Calculated properties

r²SCAN+rVV10 run on LiHgI3 in Cmc21, no. 36 finished: total magnetic moment per atom = 0.0 μB/atom
r²SCAN run on Zr4BN in Imma, no. 74 finished: total magnetic moment per atom = 0.0 μB/atom
r²SCAN run on Zr2ZnSb3 in P-4m2, no. 115 finished: total magnetic moment per atom = 0.0 μB/atom
r²SCAN+rVV10 run on CsCl-type CaTl in Pm-3m finished: total magnetic moment per atom = 0.0 μB/atom
r²SCAN+rVV10 run on Cu2MgIn2S5 in Cm, no. 8 finished: total magnetic moment per atom = 0.0 μB/atom
r²SCAN run on LaRh5As2 in Immm, no. 71 finished: total magnetic moment per atom = 0.0 μB/atom
HSE06+D3 run on Sb2OSe2 in P4/nmm finished: total magnetic moment per atom = 0.0 μB/atom
r²SCAN run on ScTi2N in R-3m, no. 166 (remark: the magnetic order is undecided) finished: total magnetic moment per atom = 0.0 μB/atom
r²SCAN+U run on ferberite (iron(II) tungstate) finished: total magnetic moment per atom = 0.0 μB/atom
HSE06+D3 run on CuHgInTe3 in C2221, no. 20 finished: total magnetic moment per atom = 0.0 μB/atom
HSE06 run on BaGa2Se4 in P1, no. 1 finished: total magnetic moment per atom = 0.0 μB/atom
r²SCAN run on Ti4SnN3 in P63/mmc finished: total magnetic moment per atom = 0.0 μB/atom